Simulation summary

compound; symmetry; system; method; remark; result
HF* on TiSi2(131) (C54 phase, Si/Ti termination, cell with a < b < c); -; -; r²SCAN+rVV10//rev-vdW-DF2; the same calculation in rev-vdW-DF2 missed its lab check on binding energies; "harmonic ΔG_ads at 200 °C, 10 Pa 0.10 eV; harmonic ΔG_ads at 300 °C, 10 Pa 0.32 eV; harmonic ΔG_ads at 400 °C, 10 Pa 0.53 eV"
gas-phase reaction Ru(CO)4(SMe2) → Ru(CO)3(SMe2) + CO; -; -; a collision-limit estimate on PBE0-D3(BJ); not checked against measurements; "log10(k∞,max/s⁻¹) at 200 °C 3.8; log10(k∞,max/s⁻¹) at 300 °C 6.3; log10(k∞,max/s⁻¹) at 400 °C 8.0"
gaseous Zn(nBu)Cl; -; -; PBE0-D3(BJ); -; "dipole moment 2.92 D; HOMO level -7.94 eV; calculated ΔE_HOMO-LUMO 7.32 eV; E_ZPVE 322.9 kJ/mol; standard molar entropy S°_m(298 K) 393 J/(mol K); strongest infrared absorption peak, harmonic wavenumber 3017 1/cm"
loss of one H atom from adsorbed NH2N to the Hf/N-terminated HfN(100) surface, leaving NHN* and H*; -; -; rev-vdW-DF2; "this method missed its lab check; the program warned about an electronic state"; forward barrier E_a,fwd, referenced to the adsorbed reactant 0.73 eV
α-cristobalite SiO2(101) with 4.9 single silanols per nm²; -; "Si atom (in C4H11NSi; bonded to N and 2 C, and to O of the surface) of the adsorbed product of the step O-SiMe2(NMe2)* + H → O-SiMe(NMe2)(CH2)* + H2 (earlier: SiMe2(NMe2)2 binds at O-H and loses NMe2 as HNMe2), coverage 0.61 per nm²"; PBEsol ΔSCF on r²SCAN+rVV10 geometries; "not checked against measurements; the product may have lower forms"; ΔE_b(Si 2p3/2) vs. gas-phase (CH3)2Si[N(CH3)2]2 (Si bonded to 2 N and 2 C) 1.12 eV
bare Mo(110) slab; -; reaction benzaldehyde → C7H5O* + H* (by C-H scission), A = 1.12 nm² per cell; r²SCAN+rVV10; this method missed its lab check on barriers; "transition-state energy relative to the adsorbed state 0.72 eV; transition-state energy relative to the separated reactants -3.97 eV"
amorphous Ga-Zn oxide (Ga:Zn = 1:5); -; "Zn atom (neighbours O at 1.97, 1.99, 2.02, 2.13 and 2.25 Å; nearest metal Zn at 2.94 Å; 4.89 Å from the defect) at interstitial H (charge 0; as H on metal; nearest metals Zn at 1.7 Å, Zn at 1.8 Å, Zn at 3.0 Å, Zn at 3.1 Å and Zn at 3.3 Å)"; r2SCAN; "a learned potential made the glass; this form is never the stable one in HSE06"; "s-orbital spin population in the atom's PAW sphere -0.002 electrons; p-projected spin density integrated over the atomic PAW sphere -0.001 electrons; d-orbital spin population in the atom's PAW sphere 0.011 electrons"
Si(CH3)(CHCH2)* fragmentation step giving SiCHCH2* + CH3* on a θ-CuAl2(001) slab terminated by Al; -; -; harmonic transition-state theory on rev-vdW-DF2; this method missed its lab check on barriers; "log10 of the forward rate constant in s⁻¹ at 200 °C 0.5; log10 of the forward rate constant in s⁻¹ at 300 °C 2.6; log10 of the forward rate constant in s⁻¹ at 400 °C 4.1; common logarithm of the rate constant of the back reaction in s⁻¹ per site, at 300 °C and unit coverages 5.9"
AlN; P63mc; periodically ordered alloy containing 1 C_Al per 8 Al lattice sites, wurtzite phase, neutral Al7CN8 cell with P3m1 symmetry, sheared on the (10-10) plane in the [-12-10] direction, all other stresses relaxed to zero; r2SCAN; run without spin, though a magnetic state lies lower at the highest stress; "volume strain ε_V under 1.4% applied shear strain 0.0 %; volume strain ε_V under 3.5% applied shear strain 0.0 %; volume strain ε_V under 7% applied shear strain 0.0 %; volume strain ε_V under 10.5% applied shear strain -0.1 %; volume strain ε_V under 14% applied shear strain -0.2 %; volume strain ε_V under 17.5% applied shear strain -0.5 %"
gas-phase ion-pair formation e⁻ + CuCl(thf) → CuCl⁻ + THF⁺ + e⁻; -; thf: tetrahydrofuran; r²SCAN-D4//ωB97X-D3(BJ); not checked against measurements; thermodynamic threshold (T = 0 K) 8.96 eV
ferroelectric o-phase (Pca21) Hf0.5Zr0.5O2 (001) layer between two grounded Mo (110) contacts; -; 8 cation planes thick, ordered alloy, bcc Mo strained to fit the film, abrupt single-domain model, polarization counted from cubic fluorite, polarized from bottom to top, with one O vacancy between cation planes 3 and 4 from the bottom, on a site that is threefold in the bulk, one per 79 Å², neutral cell, planes counted from the interface that the polarization points away from; r²SCAN+rVV10; "not checked against measurements; the defect is spread over several sites"; "average cation charge from Bader analysis in cation layer 7 2.66 e; average cation charge from Bader analysis in cation layer 8 2.24 e"
Ge–Ge bond rupture on NH2O⁻ attack in aqueous medium (germanium represented by the cluster GeH2(GeH3)–GeH3); -; 3 more waters included explicitly, 1 mol dm⁻³ etchant, proceeds directly with no adduct; ωB97M-V/C-PCM//B3LYP-D4; "this method missed its lab check; the change with temperature is unreliable; ωB97M-V's barriers for Ge and SiGe are far above those from measured etch rates"; log10 of the pseudo-first-order Eyring rate constant per bond in s⁻¹ at 80 °C and 1 mol/L etchant -5.3
Pt(111)/wz-AlN(0001)/Pt(111) heterostructure under short-circuit conditions; -; 6 cation planes thick, fcc Pt strained to fit the film, abrupt single-domain model, at the interface that the polarization points away from; r²SCAN+rVV10; "not checked against measurements; an electrode reconstructed"; "N(film)–Pt(electrode) contacts per unit interface area 12.0 per nm²; minimum distance between N in the film and Pt in the electrode 2.16 Å; mean interfacial bond length between film N and electrode Pt 2.17 Å; Al(film)–Pt(electrode) contacts per unit interface area 28.0 per nm²; minimum distance between Al in the film and Pt in the electrode 2.78 Å; mean interfacial bond length between film Al and electrode Pt 3.00 Å"
diamond (C); -; interstitial manganese diffusion, path: the lowest for long-range travel, charge +1; PBEsol; the same calculation in r2SCAN missed its lab check; "migration volume (positive if pressure raises the barrier) 1.3 Å3; minimum ∂E_m/∂ε_biax over orientations, (001) plane, tensile strain positive -116 meV/%; strain derivative of the migration barrier for biaxial strain in the (001) plane (tensile positive), maximum over orientations -34 meV/%; smallest signed change in migration barrier per unit tensile strain over all orientations, uniaxial stress along [110] -135 meV/%; maximum strain derivative of the migration barrier over orientations, uniaxial stress along [110] (tensile strain positive) 62 meV/%"
parallel heterobilayer of PtSe2 on GaSe with AbbA BcA stacking; -; site letters run upward, cations lowercase and anions uppercase, layers constrained to equal in-plane lattice constants; HSE06-D3(BJ) on r²SCAN+rVV10 geometries; not checked against measurements; electrostatic potential offset between vacuum plateaus (top minus bottom) -173.4 mV
monoclinic ZrO2; -; arsenic-on-oxygen substitution (As_{O}), charge 0, spin 1/2, on the O site with 3 Zr at a mean 2.09 Å, about C1 symmetry, nucleus: Zr with 6 O at 2.03 to 2.27 Å and 1 As at 2.83 Å, 2.83 Å from the atom with the most spin; r²SCAN on HSE06 geometries; this charge is never the stable one; "C_Q(⁹¹Zr) -35.4 MHz; integrated spin magnetization in the atom's Voronoi volume 0.044 electrons"
the gas-phase dissociative electron attachment e⁻ + ReO3(NH2) → ReO2(NH2)⁻ + O; -; -; r²SCAN-D4//ωB97X-D3(BJ); not checked against measurements; thermodynamic threshold (T = 0 K) 4.82 eV
single H substituting for one O in amorphous In–Sn oxide of composition In:Sn = 9:1; -; H bound to a pair of In atoms at distances of 1.82 and 2.08 Å, q = +1, no O closer to H than the one at 2.65 Å; r2SCAN; "a learned potential made the glass; this method's wavenumbers just missed their lab check"; "highest hydrogen mode frequency, harmonic 1505 1/cm; Bader charge on H -0.43 e"
Ru3Al2B2; Cmmm; r2SCAN structure, axes c < a < b; r²SCAN with spin–orbit coupling + Boltzmann transport with a constant mean free path; the same calculation in r2SCAN missed its lab check; "ordinary R_H (B ∥ a, B → 0, 295 K) 0.377 ×10⁻¹⁰ m³/C; ordinary R_H (B ∥ b, B → 0, 295 K) 0.937 ×10⁻¹⁰ m³/C; weak-field ordinary Hall constant at 295 K for a c-axis field (positive if hole-like) 0.072 ×10⁻¹⁰ m³/C; direction-averaged ordinary low-field Hall coefficient R_H at 295 K (negative for electrons) 0.462 ×10⁻¹⁰ m³/C"
amorphous InGaZnO4; -; "Ga atom (bonded to 4 O; 2.67 Å from the defect) at interstitial H (charge -1; as a hydroxyl; nearest metals Zn at 2.3 Å, Ga at 2.4 Å, Zn at 2.6 Å, Ga at 2.7 Å and Zn at 2.7 Å)"; HSE06 on r²SCAN geometries; "such values missed their lab check; a learned potential made the glass; the structure isn't a minimum in HSE06; it may ionize in a larger cell; metals trap two of the electrons, and in HSE06 such forms are almost never as stable as charge +1; includes a lasting rearrangement of the glass"; ⁷¹Ga quadrupole coupling C_Q (eQV_zz/h) 11.5 MHz
B-doped m-ZrO2 (P21/c), 12.5 cat% B, with 3.12% compensating O vacancies; -; zero stress, one Zr28B4O62 special quasirandom structure (SQS); HSE06; not checked against measurements; average ion-clamped dielectric constant ε_∞ 4.21
hcp Ru(0001) / Mo-terminated W5Si3-type Mo5Si3(110) junction; -; stack order bottom → top, 16:3 coincidence-lattice match, strained by at most 1.3%, twist angle 9° between consecutive crystals' close-packed rows; r2SCAN; "an idealized interface; a lower structure may exist"; "σ_Bader(Ru, bottom) -5.4 e/nm²; net Bader charge per area σ_Bader of the upper Mo5Si3 5.4 e/nm²"
uncovered Ru(0001) surface; -; reaction Hf(NMe2)4 → Hf(NMe2)3* + NMe2* (dissociative adsorption), A = 1.01 nm² per surface cell; r²SCAN+rVV10; crowded by its periodic images; "TS bond length of the Hf–N bond that is cleaved 2.57 Å; lower bound on the imaginary frequency of the transition state 82 1/cm"
OH⁻-induced rupture of the Ge–F bond of Ge(OH)3-F in aqueous media; -; 3 additional explicit water molecules, 1 M etchant, associative mechanism; ωB97M-V/C-PCM//B3LYP-D4; this method missed its lab check; "ΔG‡(25 °C, largest rise from reactants or any earlier minimum) 21.7 kJ/mol; log10 of the pseudo-first-order Eyring rate constant per bond in s⁻¹ at 25 °C and 1 mol/L etchant 9.0"
amorphous MoO3 with 4.1 × 10¹⁴ OH/cm² (model of Mo native oxide); -; reaction O-H* + MoOCl4 → O-MoOCl3* + HCl, A = 1.46 nm² per cell; r²SCAN+rVV10; "not checked against measurements; one patch of a glass that a learned potential made"; reaction energy from the separated reactants to the separated products -0.13 eV
HfO2 (polar orthorhombic Pca2₁) doped with Lu on 12.5% of the cation sublattice and charge-balanced by vacancies on 3.12% of O sites; -; zero stress, one Hf28Lu4O62 special quasirandom structure (SQS); HSE06; not checked against measurements; "arithmetic mean of the Voigt and Reuss bulk moduli 206 GPa; G_VRH 95 GPa"
the reaction Ir(EtCp)(cod)* → Ir(cod)* + (EtCp)* on Ir(111) precovered with 1.2 (EtCp) per nm²; -; 1.61 nm² cell, cod: 1,5-cyclooctadiene; harmonic transition-state theory on RPBE//rev-vdW-DF2; "the barrier may be too high, as the path starts above the reactants' lowest state; any barrier to entering the layer is left out; the saddle is mainly another motion than the bond's breaking; may be too fast, as any rise to the separated fragments isn't counted"; common logarithm of the reaction probability per surface collision from the gas phase at 300 °C, layer blocking not included -25.8
an isolated pair of neutral Mg and K atoms; -; lowest electronic state found, positive if the K end is positive; scalar-relativistic r²SCAN; -; "dipole moment at a separation of 0.9 Å 3.28 D; dipole moment at a separation of 1 Å 3.12 D; dipole moment at a separation of 1.1 Å 4.97 D; dipole moment at a separation of 1.2 Å 5.24 D; dipole moment at a separation of 1.3 Å 5.41 D; dipole moment at a separation of 1.4 Å 5.57 D"
a-InGaO (In:Ga = 2:1); -; "Ga atom (bonded to 5 O; to 6 O without the defect; 2.30 Å from the defect) at an O vacancy (charge 0; the missing O was bonded to 1 In and 2 Ga; nearest metals Ga at 2.0 Å, In at 2.1 Å, Ga at 2.3 Å, In at 2.4 Å and In at 3.2 Å)"; r2SCAN; "such values missed their lab check; a learned potential made the glass"; "⁷¹Ga quadrupole coupling C_Q (eQV_zz/h) -22.7 MHz; η (EFG) 0.50"
[Co(C4H5O6)(H2O)4]+ in aqueous media; -; "octahedral, quartet, ligand bound by 1 alcohol OH and 1 carboxyl O, protonated at alcohol O, carboxyl O and coordinated alcohol O; ligand, in any protonation state: L-tartrate"; ωB97M-V/SMD//B3LYP-D4 with no outer waters; -; "HOMO energy -10.140 eV; E_LUMO (possibly a diffuse state) 0.476 eV; ΔG_solv (implicit solvent) -445.2 kJ/mol; electric dipole moment μ (centre-of-mass origin) 22.75 D"
isolated neutral Ti–V diatomic system; -; lowest-lying state found, central collision (b = 0), energy in the centre-of-mass frame; scalar-relativistic PBE0; not checked against measurements; "minimum approach distance at an energy of 1 eV 1.501 Å; minimum approach distance at an energy of 3 eV 1.427 Å; minimum approach distance at an energy of 10 eV 1.295 Å; minimum approach distance at an energy of 30 eV 1.120 Å; minimum approach distance at an energy of 100 eV 0.894 Å; minimum approach distance at an energy of 300 eV 0.691 Å"
Si0.5Ge0.5(100)-(2×1):H surface (initially one H per dimer atom) with HF added at a coverage of 4.9 nm⁻²; -; recoil ejection of F from the surface, topmost F, bonded to 1 surface Si atom, initial velocity along the outward normal, 1.22 nm² supercell, T = 0 K; r2SCAN; on a coarse k-mesh that may miss the band edges; calculated E_g (slab, before recoil) 1.93 eV